DFT results

ligand exchange [TaO(OH)3(H2O)2] + C2H6O2 → [Ta(C2H4O2)(OH)3(H2O)] + 2 H2O in water, ligand, in any protonation state: ethylene glycol by PBE0-D3(BJ)/SMD//B3LYP-D4 with 12 explicit outer waters (remark: not checked against measurements, and ωB97M-V/SMD's mean absolute error on binding constants is 1.8 log units) → log Keq at 25 °C 6.5
reaction [Hf(OH)2(H2O)6]²⁺ + C4H6O6 ⇌ [Hf(C4H4O6)(H2O)6]²⁺ + 2 H2O in aqueous solution, ligand, in any protonation state: L-tartrate by r2SCAN-D4/SMD//B3LYP-D4 with 12 explicit outer waters (remark: not checked against measurements, and ωB97M-V/SMD's mean absolute error on binding constants is 1.8 log units) → log Keq at 25 °C 7.5
the aqueous equilibrium [Sb(OH)6]⁻ + Cl⁻ + H⁺ ⇌ [SbCl(OH)5]⁻ + H2O by PBE0-D3(BJ)/SMD//B3LYP-D4 with no outer waters and a literature proton hydration energy (remark: not checked against measurements, and ωB97M-V/SMD's mean absolute error on binding constants is 8.1 log units) → log Keq at 25 °C 11.1
formation of [MoO3(C2H3O2)(OH)]²⁻ from [MoO4]²⁻ and C2H4O2 in aqueous solution, ligand, in any protonation state: acetate by ωB97M-V/SMD//B3LYP-D4 with no outer waters (remark: not checked against measurements, and ωB97M-V/SMD's mean absolute error on binding constants is 8.1 log units) → log Keq at 25 °C -2.5, standard Gibbs energy of reaction (ΔrG°) at 25 °C 14.0 kJ mol⁻¹
the aqueous equilibrium [Sb(OH)3] + HF ⇌ [SbF(OH)2(H2O)] by r2SCAN-D4/SMD//B3LYP-D4 with 12 explicit outer waters (remark: not checked against measurements, and ωB97M-V/SMD's mean absolute error on binding constants is 1.8 log units) → log Keq at 25 °C 2.2
ligand exchange [TaO(OH)4(H2O)]⁻ + H⁺ + Cl⁻ → [TaOCl(OH)3(H2O)]⁻ + H2O in water by ωB97M-V/SMD//B3LYP-D4 with 12 explicit outer waters (remark: not checked against measurements, and ωB97M-V/SMD's mean absolute error on binding constants is 1.8 log units) → log Keq at 25 °C 3.7, standard Gibbs energy of reaction (ΔrG°) at 25 °C -21.1 kJ mol⁻¹
reaction of [Ge(OH)4] with C2H5NO2 in water to give [Ge(C2H4NO2)(OH)3] and H2O, ligand, in any protonation state: acetohydroxamate by r2SCAN-D4/SMD//B3LYP-D4 with no outer waters (remark: not checked against measurements, and ωB97M-V/SMD's mean absolute error on binding constants is 8.1 log units) → log Keq at 25 °C 3.0
exchange reaction H2O2 + [B(HO2)(OH)3]⁻ ⇌ H2O + [B(HO2)2(OH)2]⁻ in aq. solution, ligand, in any protonation state: peroxide by r2SCAN-D4/SMD//B3LYP-D4 with no outer waters (remark: not checked against measurements, and ωB97M-V/SMD's mean absolute error on binding constants is 8.1 log units) → log Keq at 25 °C 1.6
reaction of [Sn(OH)4(H2O)2] with NH3 in water to give [Sn(NH3)(OH)4(H2O)] and H2O by DLPNO-CCSD(T)/CBS//B3LYP-D4 plus ωB97M-V/SMD solvation with no outer waters (remark: not checked against measurements, and ωB97M-V/SMD's mean absolute error on binding constants is 8.1 log units) → log Keq at 25 °C 5.6
ligand exchange [Ti(OH)4(H2O)2] + C6H9NO6 → [Ti(C6H6NO6)(OH)(H2O)] + 4 H2O in water, ligand, in any protonation state: nitrilotriacetate by r2SCAN-D4/SMD//B3LYP-D4 with no outer waters (remark: not checked against measurements, and ωB97M-V/SMD's mean absolute error on binding constants is 8.1 log units) → log Keq at 25 °C 18.4
exchange reaction C3H4O4 + [Sb(OH)4]⁻ ⇌ H2O + [Sb(C3H2O4)(OH)2(H2O)]⁻ in aq. solution, ligand, in any protonation state: malonate by PBE0-D3(BJ)/SMD//B3LYP-D4 with 12 explicit outer waters (remark: not checked against measurements, and ωB97M-V/SMD's mean absolute error on binding constants is 1.8 log units) → log Keq at 25 °C 8.1
the aqueous equilibrium [MoF5(OH)]⁻ + HF ⇌ [MoF6]⁻ + H2O by ωB97M-V/SMD//B3LYP-D4 with no outer waters (remark: not checked against measurements, and ωB97M-V/SMD's mean absolute error on binding constants is 8.1 log units) → log Keq at 25 °C 3.3, standard Gibbs energy of reaction (ΔrG°) at 25 °C -19.0 kJ mol⁻¹
formation of [WO2(C2O4)(OH)2]²⁻ from [WO4]²⁻ and C2H2O4 in aqueous solution, ligand, in any protonation state: oxalate by PBE0-D3(BJ)/SMD//B3LYP-D4 with no outer waters (remark: not checked against measurements, and ωB97M-V/SMD's mean absolute error on binding constants is 8.1 log units) → log Keq at 25 °C 14.1
aqueous equilibrium [B(OH)4]⁻ + C2H2O4 ⇌ [B(C2O4)(OH)2]⁻ + 2 H2O, ligand, in any protonation state: oxalate by PBE0-D3(BJ)/SMD//B3LYP-D4 with no outer waters (remark: not checked against measurements, and ωB97M-V/SMD's mean absolute error on binding constants is 8.1 log units) → log Keq at 25 °C 15.8
exchange reaction C2H4O2 + [TeO(OH)5]⁻ ⇌ H2O + [TeO(C2H3O2)(OH)4]⁻ in aq. solution, ligand, in any protonation state: acetate by ωB97M-V/SMD//B3LYP-D4 with no outer waters (remark: not checked against measurements, and ωB97M-V/SMD's mean absolute error on binding constants is 8.1 log units) → log Keq at 25 °C -1.0, standard Gibbs energy of reaction (ΔrG°) at 25 °C 5.5 kJ mol⁻¹
the aqueous equilibrium [SiO2(OH)2]²⁻ + C3H6O3 ⇌ [SiO(C3H4O3)(OH)2]²⁻ + H2O, ligand, in any protonation state: L-lactate by r2SCAN-D4/SMD//B3LYP-D4 with no outer waters (remark: not checked against measurements, and ωB97M-V/SMD's mean absolute error on binding constants is 8.1 log units) → log Keq at 25 °C 14.9
exchange reaction C4H6O6 + [WO3(OH)]⁻ ⇌ H2O + [WO2(C4H4O6)(OH)]⁻ in aq. solution, ligand, in any protonation state: L-tartrate by PBE0-D3(BJ)/SMD//B3LYP-D4 with 12 explicit outer waters (remark: not checked against measurements, and ωB97M-V/SMD's mean absolute error on binding constants is 1.8 log units) → log Keq at 25 °C 5.2
the aqueous equilibrium [Ti(OH)4(H2O)2] + C9H7NO ⇌ [Ti(C9H6NO)(OH)3(H2O)] + 2 H2O, ligand, in any protonation state: 8-hydroxyquinolinate by r2SCAN-D4/SMD//B3LYP-D4 with no outer waters (remark: not checked against measurements, and ωB97M-V/SMD's mean absolute error on binding constants is 8.1 log units) → log Keq at 25 °C 9.2
aqueous ligand exchange reaction [MoO4]²⁻ + C2H4O3 → [MoO3(C2H2O3)]²⁻ + H2O, ligand, in any protonation state: glycolate by r2SCAN-D4/SMD//B3LYP-D4 with no outer waters (remark: not checked against measurements, and ωB97M-V/SMD's mean absolute error on binding constants is 8.1 log units) → log Keq at 25 °C 6.3
reaction of [TaO(OH)3(H2O)2] with NH2OH in water to give [Ta(NH2O)(OH)4(H2O)] and H2O, ligand, in any protonation state: hydroxylamine by ωB97M-V/C-PCM//B3LYP-D4 with no outer waters (remark: not checked against measurements, and ωB97M-V/SMD's mean absolute error on binding constants is 8.1 log units) → log Keq at 25 °C 7.7
ligand exchange [TaO(OH)3(H2O)2] + C4H7NO4 → [Ta(C4H5NO4)(OH)3] + 3 H2O in water, ligand, in any protonation state: iminodiacetate by PBE0-D3(BJ)/SMD//B3LYP-D4 with no outer waters (remark: not checked against measurements, and ωB97M-V/SMD's mean absolute error on binding constants is 8.1 log units) → log Keq at 25 °C 14.4
reaction of [Si(OH)4] with H4SiO4 in water to give [Si(H3SiO4)(OH)3] and H2O, ligand, in any protonation state: silicate by ωB97M-V/C-PCM//B3LYP-D4 with no outer waters (remark: not checked against measurements, and ωB97M-V/SMD's mean absolute error on binding constants is 8.1 log units) → log Keq at 25 °C 0.7
the aqueous equilibrium [VO(OH)3] + HF ⇌ [VOF(OH)2] + H2O by ωB97M-V/SMD//B3LYP-D4 with 12 explicit outer waters (remark: not checked against measurements, and ωB97M-V/SMD's mean absolute error on binding constants is 1.8 log units; a species often fell apart among outer waters) → log Keq at 25 °C 2.2, standard Gibbs energy of reaction (ΔrG°) at 25 °C -12.8 kJ mol⁻¹
formation of [WO2(C3H2O4)(OH)2]²⁻ from [WO4]²⁻ and C3H4O4 in aqueous solution, ligand, in any protonation state: malonate by ωB97M-V/C-PCM//B3LYP-D4 with no outer waters (remark: not checked against measurements, and ωB97M-V/SMD's mean absolute error on binding constants is 8.1 log units) → log Keq at 25 °C 12.8
reaction of [RuO(OH)4] with HF in water to give [RuO2F(OH)(H2O)] and H2O by ωB97M-V/SMD//B3LYP-D4 with no outer waters (remark: not checked against measurements, and ωB97M-V/SMD's mean absolute error on binding constants is 8.1 log units) → log Keq at 25 °C -1.4, standard Gibbs energy of reaction (ΔrG°) at 25 °C 8.1 kJ mol⁻¹
aqueous equilibrium [GeCl2(OH)2(H2O)] + Cl⁻ + H⁺ ⇌ [GeCl3(OH)] + 2 H2O by PBE0-D3(BJ)/SMD//B3LYP-D4 with 12 explicit outer waters (remark: not checked against measurements, and ωB97M-V/SMD's mean absolute error on binding constants is 1.8 log units; a structure keeps a stray imaginary mode) → log Keq at 25 °C -7.0
reaction of [TaO(OH)3(H2O)2] with C3H7NO2 in water to give [TaO(C3H7NO2)(OH)3(H2O)] and H2O, ligand, in any protonation state: L-alaninate by PBE0-D3(BJ)/SMD//B3LYP-D4 with 12 explicit outer waters (remark: not checked against measurements, and ωB97M-V/SMD's mean absolute error on binding constants is 1.8 log units) → log Keq at 25 °C 1.0
the aqueous equilibrium [SiO2(OH)2]²⁻ + H4SiO4 ⇌ [SiO(H2SiO4)(OH)2]²⁻ + H2O, ligand, in any protonation state: silicate by r2SCAN-D4/SMD//B3LYP-D4 with no outer waters (remark: not checked against measurements, and ωB97M-V/SMD's mean absolute error on binding constants is 8.1 log units) → log Keq at 25 °C 10.7
the aqueous equilibrium [VO2(H2O)4]⁺ + H2O2 ⇌ [VO(O2)(H2O)4]⁺ + H2O, ligand, in any protonation state: peroxide by ωB97M-V/SMD//B3LYP-D4 with 12 explicit outer waters plus a DLPNO-CCSD(T) correction found without them (remark: not checked against measurements, and ωB97M-V/SMD's mean absolute error on binding constants is 1.8 log units) → log Keq at 25 °C 5.6
aqueous ligand exchange reaction [MoO4]²⁻ + H2O2 → [MoO3(O2)]²⁻ + H2O, ligand, in any protonation state: peroxide by ωB97M-V/SMD//B3LYP-D4 with 12 explicit outer waters plus a DLPNO-CCSD(T) correction found without them (remark: not checked against measurements, and ωB97M-V/SMD's mean absolute error on binding constants is 1.8 log units) → log Keq at 25 °C 1.9
reaction of [MoO2(OH)2(H2O)] with H2O2 in water to give [MoO2(O2)(H2O)2] and H2O, ligand, in any protonation state: peroxide by ωB97M-V/SMD//B3LYP-D4 with no outer waters (remark: not checked against measurements, and ωB97M-V/SMD's mean absolute error on binding constants is 8.1 log units) → log Keq at 25 °C 0.3, standard Gibbs energy of reaction (ΔrG°) at 25 °C -1.9 kJ mol⁻¹
the aqueous equilibrium [MoO3(OH)]⁻ + C2H4O2 ⇌ [MoO3(C2H3O2)(H2O)]⁻, ligand, in any protonation state: acetate by r2SCAN-D4/SMD//B3LYP-D4 with 12 explicit outer waters (remark: not checked against measurements, and ωB97M-V/SMD's mean absolute error on binding constants is 1.8 log units) → log Keq at 25 °C -2.1